Relaxed structures from a DFT study of Br on As's site in Al2SbAs (P-4m2)

They can include metastable forms and reference structures, such as a clean host or a free molecule. Learned potentials proposed many of the starting structures, and made any amorphous part.

A periodic cell (Al48As23BrSb24, charge +2), relaxed in r2SCAN+rVV10:
96
Lattice="0 8.3578 11.8363 8.3578 -12.5367 0 8.3578 12.5367 0" pbc="T T T"
Sb 4.152 -0.031 0.003
Al 7.994 -10.436 1.376
Al 4.409 2.101 1.467
Al 8.317 -6.227 1.603
Al 4.212 -2.118 1.596
Al 8.363 -2.084 1.576
Al 12.517 -2.088 1.577
Al 8.379 2.095 1.577
Al 12.476 2.094 1.574
Al 4.208 6.303 1.594
Al 8.358 6.27 1.583
Al 12.517 6.271 1.585
Al 8.312 10.414 1.601
As 10.441 -6.19 2.917
As 10.438 -2.07 2.946
Br 2.155 2.137 2.941
As 10.44 10.361 2.914
As 6.24 -6.25 2.956
As 6.283 -2.101 2.954
As 6.313 2.092 2.994
As 10.429 2.09 2.971
As 14.543 2.093 2.997
As 10.435 6.25 2.95
As 6.277 6.283 2.956
As 6.236 10.431 2.953
Al 6.255 -4.175 4.331
Al 10.436 -4.124 4.33
Al 6.303 -0.03 4.307
Al 10.438 0.001 4.317
Al 14.578 -0.035 4.302
Al 6.298 4.209 4.315
Al 10.436 4.177 4.321
Al 14.578 4.217 4.311
Al 10.434 8.298 4.338
Al 6.255 8.357 4.332
Al 2.092 4.487 4.484
Al 10.448 12.149 4.548
Sb 8.343 -4.176 5.918
Sb 4.236 0.008 5.934
Sb 8.362 0.001 5.926
Sb 12.517 0.006 5.92
Sb 4.221 4.176 5.929
Sb 8.36 4.185 5.929
Sb 12.514 4.181 5.924
Sb 16.662 4.168 5.911
Sb 4.164 8.365 5.919
Sb 8.341 8.361 5.923
Sb 12.525 8.358 5.923
Sb 8.288 12.555 5.922
Al 8.348 -6.256 7.512
Al 8.344 -2.09 7.508
Al 4.156 2.095 7.535
Al 8.357 2.09 7.511
Al 12.532 2.091 7.51
Al 4.179 6.289 7.521
Al 8.353 6.274 7.518
Al 12.522 6.27 7.513
Al 8.342 10.437 7.524
Al 12.535 10.431 7.528
Al 4.175 10.452 7.505
Al 8.37 14.634 7.535
As 6.268 -2.092 8.886
As 10.438 -2.091 8.86
As 6.259 2.095 8.867
As 10.443 2.086 8.878
As 2.081 6.271 8.871
As 6.26 6.279 8.88
As 10.438 6.271 8.877
As 14.617 6.266 8.867
As 6.251 10.448 8.881
As 10.437 10.455 8.871
As 6.264 14.63 8.868
As 10.44 14.633 8.891
Al 6.236 0.007 10.222
Al 10.446 -0.014 10.211
Al 2.083 4.192 10.242
Al 6.258 4.184 10.229
Al 10.44 4.18 10.232
Al 14.618 4.181 10.23
Al 14.599 8.349 10.229
Al 2.086 8.371 10.211
Al 6.267 8.362 10.241
Al 10.435 8.36 10.229
Al 6.272 12.541 10.226
Al 10.435 12.534 10.238
Sb 8.354 0.064 11.815
Sb 4.173 4.173 11.825
Sb 8.348 4.189 11.821
Sb 12.528 4.187 11.821
Sb 8.35 8.367 11.832
Sb 12.519 8.363 11.831
Sb 8.345 12.541 11.831
Sb 12.52 12.543 11.831
Sb 4.162 12.581 11.826
Sb 8.346 16.712 11.824
Sb 8.36 20.845 11.825

A periodic cell (Al24As11BrSb12, atomic moments summing to 0.6 μB), relaxed in r2SCAN+rVV10 with forces of up to 0.14 eV/Å left:
48
Lattice="-4.1789 -8.3578 -5.9181 4.1789 -8.3578 5.9181 -8.3578 4.1789 5.9181" pbc="T T T"
As -6.449 -6.269 -2.999
Al -6.274 -8.357 -1.672
Al -6.286 -4.186 -1.671
Al -2.07 -12.559 -1.646
Al -2.057 -3.922 -1.577
Al -1.992 -8.654 -1.533
Sb -4.157 -8.339 -0.093
Sb -8.355 -4.205 -0.051
Sb -4.18 -4.19 -0.072
Al -4.191 -10.434 1.524
Al -4.141 -6.268 1.539
Al -8.027 -2.124 1.466
Al -4.098 -2.098 1.531
Al 0.029 -2.074 1.547
Al -0.226 -14.615 1.583
Al -0.027 -10.466 1.577
Al -8.298 -6.291 1.552
Al 0.005 -6.262 1.571
As -6.269 -10.443 2.912
As -2.121 -10.439 2.916
As 2.049 -10.332 2.906
As -10.404 -6.353 2.867
As -6.224 -6.295 2.925
As -2.079 -6.272 2.922
As -2.039 -2.097 2.911
As -6.115 -2.092 2.973
Br -9.984 -2.24 3.052
Al -6.306 -12.51 4.293
Al -6.282 -8.384 4.3
Al -2.091 -8.357 4.288
Al 2.091 -8.297 4.284
Al -6.222 -4.21 4.287
Al -2.064 -4.177 4.276
Al -6.261 0.02 4.301
Sb -8.369 -8.367 5.896
Sb -4.182 -8.356 5.907
Sb -0.001 -8.353 5.879
Sb 4.159 -8.332 5.899
Sb -8.287 -4.196 5.926
Sb -4.145 -4.188 5.884
Sb 0.016 -4.178 5.871
Sb -8.341 0.007 5.909
Sb -4.154 -0.016 5.877
Al -4.225 -6.256 7.498
Al -0.134 -6.263 7.468
Al -4.184 -2.097 7.474
As -6.256 -2.073 8.836
As -2.172 -6.254 8.87

A periodic cell (Al48As23BrSb24, charge +1, atomic moments summing to 0.2 μB), relaxed in r2SCAN+rVV10:
96
Lattice="0 8.3578 11.8363 8.3578 -12.5367 0 8.3578 12.5367 0" pbc="T T T"
Sb 4.163 -0.035 0.003
Sb 8.354 0.008 0
Sb 4.165 4.216 0
Sb 8.347 4.182 -0.001
Al 7.993 -10.446 1.403
Al 4.428 2.09 1.47
Al 8.33 -6.23 1.604
Al 4.201 -2.121 1.602
Al 8.363 -2.082 1.585
Al 12.525 -2.083 1.582
Al 8.382 2.093 1.586
Al 12.474 2.095 1.582
Al 4.199 6.303 1.599
Al 8.361 6.268 1.591
Al 12.524 6.265 1.589
Al 8.33 10.415 1.605
As 10.444 -6.152 2.923
As 10.443 -2.051 2.95
As 10.443 10.339 2.924
As 6.249 -6.256 2.96
As 6.279 -2.099 2.96
Br 2.172 2.072 2.96
As 6.324 2.091 3.004
As 10.428 2.093 2.975
As 14.529 2.091 3.006
As 10.442 6.238 2.955
As 6.276 6.28 2.961
As 6.247 10.437 2.958
Al 6.263 -4.178 4.335
Al 10.444 -4.106 4.329
Al 6.288 -0.028 4.325
Al 10.441 0.011 4.32
Al 14.596 -0.031 4.322
Al 6.285 4.207 4.328
Al 10.441 4.172 4.322
Al 14.597 4.211 4.326
Al 10.441 8.293 4.335
Al 6.263 8.358 4.333
Al 2.098 4.474 4.424
Al 10.457 12.238 4.435
Sb 8.354 -4.178 5.924
Sb 4.206 0.002 5.931
Sb 8.361 0.002 5.929
Sb 12.52 0.002 5.927
Sb 4.198 4.183 5.929
Sb 8.361 4.183 5.93
Sb 12.519 4.179 5.928
Sb 16.694 4.181 5.908
Sb 4.17 8.359 5.923
Sb 8.35 8.364 5.927
Sb 12.529 8.359 5.926
Sb 8.33 12.547 5.911
Al 8.351 -6.263 7.517
Al 8.347 -2.091 7.513
Al 4.157 2.094 7.524
Al 8.354 2.091 7.516
Al 12.533 2.089 7.516
Al 4.18 6.28 7.525
Al 8.355 6.275 7.518
Al 12.528 6.268 7.516
Al 4.183 10.446 7.512
Al 8.351 10.45 7.52
Al 12.537 10.441 7.527
Al 8.371 14.633 7.515
As 6.27 -2.092 8.887
As 10.443 -2.092 8.866
As 6.255 2.098 8.869
As 10.442 2.086 8.886
As 2.083 6.271 8.879
As 6.264 6.279 8.88
As 10.441 6.271 8.88
As 14.619 6.262 8.873
As 6.26 10.448 8.886
As 10.44 10.454 8.877
As 6.272 14.629 8.863
As 10.44 14.632 8.888
Al 6.251 0.007 10.224
Al 10.446 -0.016 10.22
Al 2.085 4.187 10.246
Al 6.26 4.186 10.227
Al 10.444 4.181 10.239
Al 14.625 4.176 10.225
Al 14.615 8.349 10.229
Al 2.089 8.37 10.221
Al 6.272 8.361 10.24
Al 10.442 8.36 10.234
Al 6.271 12.542 10.229
Al 10.438 12.536 10.239
Sb 8.358 0.048 11.829
Sb 4.178 4.17 11.83
Sb 8.347 4.192 11.825
Sb 12.538 4.19 11.824
Sb 12.531 8.366 11.832
Sb 12.528 12.54 11.831
Sb 8.346 16.708 11.829
Sb 8.363 20.852 11.832

A periodic cell (Al24As11BrSb12, charge +2), relaxed in HSE06:
48
Lattice="-4.1789 -8.3578 -5.9181 4.1789 -8.3578 5.9181 -8.3578 4.1789 5.9181" pbc="T T T"
As -6.333 -6.269 -2.931
Al -2.099 -12.572 -1.598
Al -6.291 -8.39 -1.623
Al -6.293 -4.151 -1.621
Al -2.083 -8.676 -1.415
Al -2.095 -3.885 -1.42
Sb -4.223 -8.351 -0.005
Sb -8.372 -4.212 -0.003
Sb -4.232 -4.198 0.004
Al -0.3 -14.618 1.41
Al -8.09 -2.086 1.44
Al -4.195 -10.455 1.582
Al -0.037 -10.431 1.611
Al -8.312 -6.294 1.587
Al -4.153 -6.279 1.604
Al -0.016 -6.27 1.619
Al -4.154 -2.087 1.58
Al -0.015 -2.102 1.599
As -6.276 -10.444 2.944
As -10.429 -6.335 2.91
Br -10.429 -2.076 2.944
As -2.117 -10.429 2.955
As -6.244 -6.286 2.956
As -2.089 -6.271 2.968
As -6.212 -2.095 2.998
As -2.084 -2.112 2.951
Al -6.266 -12.511 4.298
Al -6.258 -8.378 4.301
Al -2.086 -8.352 4.323
Al 2.071 -8.327 4.327
Al -6.23 -4.214 4.313
Al -2.084 -4.185 4.323
Al -6.241 0.026 4.312
Sb -0.007 -8.358 5.923
Sb -8.344 -8.308 5.902
Sb -4.186 -8.318 5.918
Sb -8.305 -4.166 5.924
Sb -4.164 -4.175 5.918
Sb 0.002 -4.178 5.913
Sb -8.315 -0.017 5.923
Sb -4.17 -0.009 5.914
Sb -8.347 4.143 5.904
Al -0.041 -6.262 7.492
Al -4.16 -6.241 7.516
Al -4.185 -2.092 7.5
As -6.273 -6.21 8.841
As -2.096 -6.254 8.887
As -6.266 -2.094 8.866

A periodic cell (Al24As11BrSb12, charge +1, net moment 1 μB), relaxed in HSE06:
48
Lattice="-4.1789 -8.3578 -5.9181 4.1789 -8.3578 5.9181 -8.3578 4.1789 5.9181" pbc="T T T"
As -6.346 -6.272 -2.926
Al -2.096 -12.569 -1.607
Al -6.277 -8.386 -1.612
Al -6.281 -4.155 -1.612
Al -2.085 -8.646 -1.471
Al -2.094 -3.906 -1.471
Sb -4.171 -12.536 -0.001
Sb -4.201 -8.355 -0.001
Sb -8.368 -4.201 -0.006
Sb -4.208 -4.189 0.007
Al -0.299 -14.623 1.439
Al -8.097 -2.085 1.469
Al -4.192 -10.453 1.586
Al -0.033 -10.435 1.602
Al -8.314 -6.287 1.587
Al -4.151 -6.276 1.601
Al -0.012 -6.269 1.61
Al -4.145 -2.088 1.59
Al 0 -2.098 1.598
As -6.281 -10.447 2.945
As -10.422 -6.336 2.91
Br -10.435 -2.078 2.943
As -2.11 -10.434 2.956
As -6.244 -6.284 2.959
As -2.083 -6.268 2.968
As -6.206 -2.092 3.002
As -2.067 -2.107 2.955
Al -6.275 -12.514 4.306
Al -6.264 -8.38 4.309
Al -2.08 -8.355 4.322
Al 2.075 -8.33 4.316
Al -6.246 -4.207 4.321
Al -2.077 -4.182 4.324
Al -6.257 0.023 4.323
Sb 0.001 -8.362 5.923
Sb -8.355 -8.324 5.904
Sb -4.18 -8.329 5.914
Sb -8.33 -4.171 5.923
Sb -4.166 -4.176 5.915
Sb -8.337 -0.009 5.926
Sb -4.17 -0.006 5.913
Sb -8.359 4.15 5.906
Al -0.047 -6.266 7.497
Al -4.173 -6.249 7.514
Al -4.191 -2.092 7.502
As -6.278 -6.209 8.837
As -2.109 -6.257 8.886
As -6.269 -2.093 8.869

A periodic cell (Al24As11BrSb12, net moment 2 μB), relaxed in HSE06:
48
Lattice="-4.1789 -8.3578 -5.9181 4.1789 -8.3578 5.9181 -8.3578 4.1789 5.9181" pbc="T T T"
Sb -4.179 -8.354 -5.897
As -6.388 -6.278 -2.907
Br -2.493 -5.946 -2.929
Al -2.081 -8.61 -1.654
Al -2.107 -12.625 -1.634
Al -6.238 -8.401 -1.601
Al -6.314 -4.152 -1.589
Al -2.183 -3.883 -1.496
Sb -4.162 -12.544 0.009
Sb -8.318 -8.383 0.002
Sb -4.136 -8.369 -0.022
Sb -8.364 -4.187 0.045
Sb -4.249 -4.154 0.052
Al -0.335 -14.564 1.47
Al -4.185 -10.439 1.584
Al -0.051 -10.404 1.567
Al -8.287 -6.307 1.594
Al -4.132 -6.292 1.586
Al -0.02 -6.292 1.555
Al -8.074 -2.115 1.619
Al -4.07 -2.064 1.617
Al 0.049 -2.133 1.557
As -10.403 -6.439 2.887
As -1.988 -2.116 2.95
As -6.266 -10.455 2.959
As -2.11 -10.435 2.961
As -6.211 -6.299 2.969
As -2.063 -6.273 2.959
As -6.076 -2.096 3.017
Al -6.261 -12.507 4.346
Al -6.233 -8.391 4.335
Al -2.098 -8.358 4.327
Al 2.08 -8.332 4.315
Al -6.216 -4.207 4.322
Al -2.056 -4.189 4.315
Al -6.227 0.003 4.324
Sb -0.002 -8.357 5.922
Sb -8.376 -8.303 5.873
Sb -8.357 -4.176 5.851
Sb -4.139 -4.2 5.922
Sb -8.367 -0.033 5.852
Sb -4.158 -8.392 5.957
Al -4.166 -6.279 7.514
Al -0.076 -6.27 7.516
Al -4.171 -2.113 7.508
As -6.293 -6.184 8.816
As -6.275 -2.136 8.831
As -2.119 -6.255 8.918

A periodic cell (Al24As11BrSb12), relaxed in HSE06:
48
Lattice="-4.1789 -8.3578 -5.9181 4.1789 -8.3578 5.9181 -8.3578 4.1789 5.9181" pbc="T T T"
Br -2.118 -6.269 -2.962
As -6.359 -6.29 -2.907
Al -2.098 -12.576 -1.612
Al -6.264 -8.398 -1.594
Al -6.272 -4.17 -1.595
Al -2.096 -8.629 -1.508
Al -2.099 -3.945 -1.506
Sb -4.164 -12.551 0.016
Sb -0.011 -12.531 -0.01
Sb -4.185 -8.37 0.021
Sb -8.361 -4.199 0.002
Sb -4.191 -4.193 0.022
Sb 0.004 -4.194 0.009
Sb -0.012 -0.033 -0.013
Al -0.316 -14.643 1.467
Al -8.081 -2.094 1.499
Al -4.187 -10.466 1.604
Al -0.035 -10.452 1.596
Al -8.31 -6.29 1.594
Al -4.144 -6.282 1.616
Al -0.011 -6.277 1.608
Al -4.127 -2.101 1.612
Al 0.012 -2.105 1.6
As -10.415 -6.342 2.913
As -6.286 -10.46 2.952
As -2.101 -10.45 2.967
As -6.242 -6.295 2.972
As -2.073 -6.274 2.98
As 2.085 -6.284 2.958
As -6.189 -2.104 3.014
As -2.044 -2.115 2.967
Al -6.276 -12.526 4.318
Al -6.267 -8.395 4.322
Al -2.073 -8.369 4.329
Al 2.072 -8.348 4.309
Al -6.253 -4.213 4.334
Al -2.068 -4.189 4.335
Al -6.264 0.007 4.334
Sb -4.172 -8.353 5.916
Sb 0.007 -8.377 5.937
Sb -8.352 -4.183 5.923
Sb -4.166 -4.191 5.922
Sb -4.17 -0.017 5.921
Al -4.185 -6.271 7.519
Al -0.053 -6.284 7.518
Al -4.196 -2.105 7.511
As -6.285 -6.227 8.835
As -2.124 -6.271 8.894

A periodic cell (Al24As11BrSb12, charge +2), relaxed in DD-RSH-CAM:
48
Lattice="-4.1789 -8.3578 -5.9181 4.1789 -8.3578 5.9181 -8.3578 4.1789 5.9181" pbc="T T T"
As -6.332 -6.268 -2.93
Al -2.098 -12.572 -1.598
Al -6.291 -8.39 -1.625
Al -6.295 -4.15 -1.622
Al -2.083 -8.669 -1.42
Al -2.096 -3.892 -1.426
Sb -4.224 -8.349 -0.007
Sb -8.374 -4.211 -0.001
Sb -4.233 -4.2 0.003
Al -0.293 -14.617 1.415
Al -8.097 -2.086 1.446
Al -4.195 -10.454 1.581
Al -0.037 -10.429 1.611
Al -8.312 -6.294 1.589
Al -4.152 -6.279 1.605
Al -0.017 -6.27 1.62
Al -4.155 -2.089 1.58
Al -0.015 -2.103 1.599
As -6.276 -10.444 2.943
As -10.429 -6.334 2.909
Br -10.429 -2.076 2.944
As -2.118 -10.428 2.956
As -6.243 -6.287 2.955
As -2.089 -6.271 2.97
As -6.213 -2.096 2.999
As -2.084 -2.112 2.95
Al -6.266 -12.51 4.297
Al -6.258 -8.379 4.3
Al -2.087 -8.353 4.324
Al 2.073 -8.328 4.327
Al -6.23 -4.215 4.311
Al -2.084 -4.185 4.323
Al -6.241 0.026 4.311
Sb -0.006 -8.358 5.923
Sb -8.342 -8.308 5.904
Sb -4.189 -8.318 5.92
Sb -8.304 -4.164 5.922
Sb -4.164 -4.175 5.918
Sb 0.002 -4.178 5.913
Sb -8.315 -0.019 5.922
Sb -4.17 -0.008 5.915
Sb -8.344 4.143 5.906
Al -0.04 -6.262 7.493
Al -4.16 -6.241 7.517
Al -4.186 -2.091 7.501
As -6.274 -6.212 8.841
As -2.095 -6.253 8.887
As -6.266 -2.094 8.867

A periodic cell (Al24As11BrSb12, charge +1, net moment 1 μB), relaxed in DD-RSH-CAM:
48
Lattice="-4.1789 -8.3578 -5.9181 4.1789 -8.3578 5.9181 -8.3578 4.1789 5.9181" pbc="T T T"
As -6.347 -6.272 -2.922
Al -2.095 -12.565 -1.601
Al -6.282 -8.389 -1.612
Al -6.288 -4.152 -1.61
Al -2.085 -8.644 -1.466
Al -2.095 -3.912 -1.469
Sb -4.173 -12.537 -0.002
Sb -4.208 -8.35 -0.001
Sb -8.37 -4.201 -0.002
Sb -4.217 -4.193 0.005
Al -0.289 -14.622 1.443
Al -8.101 -2.083 1.474
Al -4.193 -10.451 1.577
Al -0.036 -10.431 1.598
Al -8.309 -6.288 1.581
Al -4.147 -6.274 1.6
Al -0.012 -6.268 1.613
Al -4.15 -2.091 1.583
Al -0.003 -2.101 1.595
As -6.281 -10.446 2.938
As -10.419 -6.336 2.904
Br -10.433 -2.079 2.939
As -2.113 -10.431 2.955
As -6.24 -6.287 2.958
As -2.083 -6.268 2.975
As -6.204 -2.095 3.009
As -2.072 -2.11 2.953
Al -6.271 -12.51 4.306
Al -6.265 -8.382 4.309
Al -2.083 -8.356 4.33
Al 2.078 -8.334 4.321
Al -6.242 -4.211 4.324
Al -2.08 -4.181 4.331
Al -6.254 0.025 4.322
Sb 0.001 -8.363 5.922
Sb -8.35 -8.318 5.905
Sb -4.186 -8.327 5.913
Sb -8.322 -4.165 5.923
Sb -4.168 -4.176 5.917
Sb -8.33 -0.014 5.925
Sb -4.174 -0.008 5.913
Sb -8.351 4.147 5.906
Al -0.044 -6.267 7.492
Al -4.17 -6.249 7.509
Al -4.194 -2.091 7.497
As -6.277 -6.211 8.831
As -2.106 -6.253 8.884
As -6.267 -2.093 8.875

A periodic cell (Al24As11BrSb12, net moment 2 μB), relaxed in DD-RSH-CAM:
48
Lattice="-4.1789 -8.3578 -5.9181 4.1789 -8.3578 5.9181 -8.3578 4.1789 5.9181" pbc="T T T"
Sb -4.177 -8.352 -5.895
As -6.386 -6.276 -2.905
Br -2.48 -5.956 -2.932
Al -2.08 -8.608 -1.654
Al -2.106 -12.622 -1.635
Al -6.239 -8.401 -1.604
Al -6.316 -4.15 -1.588
Al -2.185 -3.891 -1.503
Sb -4.161 -12.543 0.009
Sb -8.318 -8.383 0.002
Sb -4.137 -8.366 -0.025
Sb -8.369 -4.188 0.048
Sb -4.251 -4.155 0.051
Al -0.328 -14.563 1.477
Al -4.184 -10.437 1.583
Al -0.052 -10.402 1.567
Al -8.285 -6.308 1.596
Al -4.13 -6.291 1.588
Al -0.021 -6.291 1.558
Al -8.074 -2.116 1.617
Al -4.074 -2.064 1.618
Al 0.046 -2.134 1.555
As -10.405 -6.434 2.885
As -1.99 -2.117 2.949
As -6.265 -10.455 2.956
As -2.11 -10.435 2.961
As -6.209 -6.3 2.969
As -2.063 -6.274 2.961
As -6.081 -2.096 3.02
Al -6.263 -12.506 4.344
Al -6.233 -8.392 4.334
Al -2.099 -8.36 4.328
Al 2.081 -8.333 4.315
Al -6.215 -4.209 4.321
Al -2.056 -4.189 4.314
Al -6.227 0.005 4.325
Sb -8.356 -4.172 5.849
Sb -8.369 -0.036 5.849
Sb -0.002 -8.357 5.922
Sb -8.375 -8.303 5.874
Sb -4.139 -4.2 5.923
Sb -4.162 -8.391 5.961
Al -4.166 -6.277 7.518
Al -0.074 -6.27 7.517
Al -4.171 -2.113 7.509
As -6.294 -6.186 8.815
As -6.275 -2.134 8.832
As -2.118 -6.254 8.919

A periodic cell (Al24As11BrSb12), relaxed in DD-RSH-CAM:
48
Lattice="-4.1789 -8.3578 -5.9181 4.1789 -8.3578 5.9181 -8.3578 4.1789 5.9181" pbc="T T T"
Br -2.123 -6.27 -2.966
As -6.366 -6.29 -2.895
Al -2.096 -12.573 -1.606
Al -6.268 -8.402 -1.586
Al -6.273 -4.166 -1.59
Al -2.099 -8.628 -1.505
Al -2.099 -3.951 -1.51
Sb -4.164 -12.55 0.015
Sb -4.188 -8.363 0.019
Sb -8.363 -4.202 0.002
Sb -4.193 -4.2 0.021
Al -0.319 -14.641 1.468
Al -8.082 -2.096 1.499
Al -4.184 -10.462 1.596
Al -0.04 -10.448 1.59
Al -8.306 -6.292 1.59
Al -4.14 -6.282 1.617
Al -0.012 -6.278 1.608
Al -4.128 -2.105 1.605
Al 0.008 -2.109 1.592
As -6.282 -10.459 2.945
As -10.414 -6.342 2.907
As -2.103 -10.447 2.969
As -6.238 -6.296 2.972
As -2.072 -6.274 2.989
As 2.085 -6.283 2.962
As -6.185 -2.106 3.019
As -2.046 -2.117 2.967
Al -6.273 -12.524 4.317
Al -6.268 -8.396 4.321
Al -2.074 -8.37 4.337
Al 2.076 -8.349 4.316
Al -6.252 -4.216 4.34
Al -2.069 -4.189 4.341
Al -6.263 0.009 4.337
Sb -4.177 -8.354 5.915
Sb 0.009 -8.378 5.936
Sb -8.362 -8.347 5.909
Sb -8.351 -4.178 5.92
Sb -4.167 -4.188 5.923
Sb -8.352 -0.021 5.924
Sb -4.175 -0.018 5.923
Sb -8.363 4.145 5.906
Al -4.182 -6.271 7.513
Al -0.051 -6.283 7.512
Al -4.196 -2.104 7.51
As -6.286 -6.223 8.828
As -2.121 -6.269 8.892
